| compound | system | method | remark | N_s↑ − N_s↓ in the atom's PAW sphere [electrons] | p-projected spin density integrated over the atomic PAW sphere [electrons] | spin-up minus spin-down d occupation in the atom's PAW sphere [electrons] |
|---|---|---|---|---|---|---|
| InGaZnO₄ in the amorphous state | In atom (neighbours O at 2.11, 2.12 and 2.19 Å; H at 1.98 Å; nearest metal Zn at 2.99 Å; 1.94 Å from the defect) with the most spin in its sphere at an O vacancy holding one H (charge 0; as H on metal; the missing O was bonded to 2 In and 1 Zn; nearest metals In at 1.9 Å, In at 2.2 Å, Zn at 2.4 Å, Ga at 3.4 Å and Ga at 3.6 Å) | HSE06 on r²SCAN geometries | a learned potential made the glass; it may ionize in a larger cell; this form is never the stable one in HSE06 | 0.189 | 0.056 | 0.004 |
| amorphous In-Ga-Zn-O (In:Ga:Zn = 1:3:2) | Ga atom (neighbours O at 1.83, 1.85, 1.95 and 1.96 Å; nearest metal Zn at 2.91 Å; 7.13 Å from the defect) at an O vacancy holding one H (charge 0; as H on metal; the missing O was bonded to 2 Ga and 1 Zn; nearest metals Ga at 1.9 Å, Zn at 1.9 Å, Ga at 2.5 Å, Ga at 3.2 Å and In at 3.4 Å) | HSE06 on r²SCAN geometries | a learned potential made the glass; this form is never the stable one in HSE06 | 0.002 | 0.002 | 0.000 |
| Ga₂O₃ in the amorphous state | Ga atom (neighbours O at 1.87, 1.91 and 1.92 Å; H at 2.16 Å; nearest metal Ga at 2.81 Å; 1.84 Å from the defect) with the most spin in its sphere at an O vacancy holding one H (charge 0; as H on metal; the missing O was bonded to 3 Ga; nearest metals Ga at 1.8 Å, Ga at 1.9 Å, Ga at 2.1 Å, Ga at 3.1 Å and Ga at 3.3 Å) | LAK on r²SCAN geometries | a learned potential made the glass; this form is never the stable one in HSE06 | 0.122 | 0.086 | 0.002 |